Calculated properties

| Crystal | Symmetry | Method | Result |
|---|---|---|---|
| RbKCdH$_{4}$ | Cmcm, #63 | DFT (r2SCAN) | average partial charge on rubidium by Bader partitioning 0.81 e; average partial charge on potassium by Bader partitioning 0.82 e; average partial charge on cadmium by Bader partitioning 0.52 e; average partial charge on hydrogen by Bader partitioning -0.54 e |
| Li4RuSbO6 | C2, No. 5 | DFT (r2SCAN) | average partial charge on lithium by Bader partitioning 0.91 e; average partial charge on ruthenium by Bader partitioning 1.45 e; average partial charge on antimony by Bader partitioning 2.95 e; average partial charge on oxygen by Bader partitioning -1.34 e |
| Y$_{6}$PtIn$_{2}$ | P$\bar{6}$2m, #189 | DFT (r2SCAN) | average partial charge on yttrium by Bader partitioning 1.30 e; average partial charge on platinum by Bader partitioning -3.20 e; average partial charge on indium by Bader partitioning -2.30 e |
| Cu$_{3}$Mn$_{5}$Cl$_{16}$ | Cm, #8 | r²SCAN+U | average partial charge on copper by Bader partitioning 1.03 e; average partial charge on manganese by Bader partitioning 1.46 e; average partial charge on chlorine by Bader partitioning -0.65 e |
| Ta4Nb3Pd | P4/mmm | DFT (r2SCAN) | average partial charge on tantalum by Bader partitioning 0.21 e; average partial charge on niobium by Bader partitioning 0.13 e; average partial charge on palladium by Bader partitioning -1.23 e |
| Tl$_{2}$AgAsCl$_{6}$ | I4/m, #87 | r²SCAN+rVV10 | average partial charge on thallium by Bader partitioning 0.80 e; average partial charge on silver by Bader partitioning 0.66 e; average partial charge on arsenic by Bader partitioning 1.33 e; average partial charge on chlorine by Bader partitioning -0.60 e |
| Sm$_{2}$O$_{2}$S | P$\bar{3}$m1, #164 | DFT (r2SCAN) | average partial charge on samarium by Bader partitioning 2.10 e; average partial charge on oxygen by Bader partitioning -1.40 e; average partial charge on sulfur by Bader partitioning -1.40 e |
| GdLu$_{7}$O$_{12}$ | I2$_{1}$2$_{1}$2$_{1}$, #24 | DFT (r2SCAN) | average partial charge on gadolinium by Bader partitioning 2.11 e; average partial charge on lutetium by Bader partitioning 2.18 e; average partial charge on oxygen by Bader partitioning -1.45 e |
| Ba$_{3}$Sn$_{4}$Ge$_{2}$ | C2/m, #12 | DFT (r2SCAN) | average partial charge on barium by Bader partitioning 1.23 e; average partial charge on tin by Bader partitioning -0.53 e; average partial charge on germanium by Bader partitioning -0.79 e |
| Ta5Mo4Cr | P4/mmm | DFT (r2SCAN) | average partial charge on tantalum by Bader partitioning 0.51 e; average partial charge on molybdenum by Bader partitioning -0.58 e; average partial charge on chromium by Bader partitioning -0.24 e |
| CsCd(NO$_{2}$)$_{3}$ | R3, #146 | DFT (r2SCAN) | average partial charge on cesium by Bader partitioning 0.93 e; average partial charge on cadmium by Bader partitioning 1.31 e; average partial charge on nitrogen by Bader partitioning 0.48 e; average partial charge on oxygen by Bader partitioning -0.62 e |
| PdGe$_{2}$ | Pnnm, #58 | DFT (r2SCAN) | average partial charge on palladium by Bader partitioning -0.48 e; average partial charge on germanium by Bader partitioning 0.24 e |
| Fr$_{2}$YbAgCl$_{6}$ | Fm$\bar{3}$m, #225 | r²SCAN+rVV10 | average partial charge on francium by Bader partitioning 0.89 e; average partial charge on silver by Bader partitioning 0.70 e; average partial charge on ytterbium by Bader partitioning 2.00 e; average partial charge on chlorine by Bader partitioning -0.75 e |
| Ba$_{2}$ZnGa$_{4}$Ge$_{3}$ | P$\bar{4}$m2, #115 | DFT (r2SCAN) | average partial charge on barium by Bader partitioning 1.25 e; average partial charge on zinc by Bader partitioning -0.22 e; average partial charge on gallium by Bader partitioning -0.07 e; average partial charge on germanium by Bader partitioning -0.66 e |
| Ni$_{8}$Pt$_{2}$Ge | C2/m, #12 | DFT (r2SCAN) | average partial charge on nickel by Bader partitioning 0.11 e; average partial charge on platinum by Bader partitioning -0.54 e; average partial charge on germanium by Bader partitioning 0.18 e |
| Cs3U2SCl10 | I4/mmm | r²SCAN+U | average partial charge on cesium by Bader partitioning 0.90 e; average partial charge on uranium by Bader partitioning 2.42 e; average partial charge on sulfur by Bader partitioning -0.93 e; average partial charge on chlorine by Bader partitioning -0.66 e |
| BaHfPt | P4/nmm, #129 | DFT (r2SCAN) | average partial charge on barium by Bader partitioning 1.03 e; average partial charge on hafnium by Bader partitioning 1.46 e; average partial charge on platinum by Bader partitioning -2.49 e |
| Ce$_{2}$Cu$_{2}$O$_{2}$TeSe | P4mm, #99 | DFT (r2SCAN) | average partial charge on cerium by Bader partitioning 2.00 e; average partial charge on copper by Bader partitioning 0.29 e; average partial charge on oxygen by Bader partitioning -1.33 e; average partial charge on tellurium by Bader partitioning -0.89 e; average partial charge on selenium by Bader partitioning -1.02 e |
| Y$_{2}$TiRh$_{5}$B$_{2}$ | P4/mbm, #127 | DFT (r2SCAN) | average partial charge on yttrium by Bader partitioning 1.70 e; average partial charge on titanium by Bader partitioning 1.46 e; average partial charge on rhodium by Bader partitioning -0.89 e; average partial charge on boron by Bader partitioning -0.21 e |
| BaPt$_{2}$Si$_{4}$ | I4/mmm, #139 | DFT (r2SCAN) | average partial charge on barium by Bader partitioning 1.39 e; average partial charge on platinum by Bader partitioning -1.80 e; average partial charge on silicon by Bader partitioning 0.55 e |
| Pu4C2Cl5 | Immm | DFT (r2SCAN) | average partial charge on plutonium by Bader partitioning 1.61 e; average partial charge on carbon by Bader partitioning -1.30 e; average partial charge on chlorine by Bader partitioning -0.77 e |
| Hf$_{3}$Pd$_{4}$Sb$_{4}$ | I$\bar{4}$2m, #121 | DFT (r2SCAN) | average partial charge on hafnium by Bader partitioning 1.75 e; average partial charge on palladium by Bader partitioning -1.05 e; average partial charge on antimony by Bader partitioning -0.27 e |
| Ca$_{3}$SiO$_{4}$Cl$_{2}$ | P2$_{1}$/c, #14 | DFT (r2SCAN) | average partial charge on calcium by Bader partitioning 1.62 e; average partial charge on silicon by Bader partitioning 3.29 e; average partial charge on oxygen by Bader partitioning -1.62 e; average partial charge on chlorine by Bader partitioning -0.83 e |
| La$_{2}$Cu$_{4}$AgGa$_{3}$ | P$\bar{4}$m2, #115 | DFT (r2SCAN) | average partial charge on lanthanum by Bader partitioning 1.55 e; average partial charge on copper by Bader partitioning -0.46 e; average partial charge on silver by Bader partitioning -0.44 e; average partial charge on gallium by Bader partitioning -0.28 e |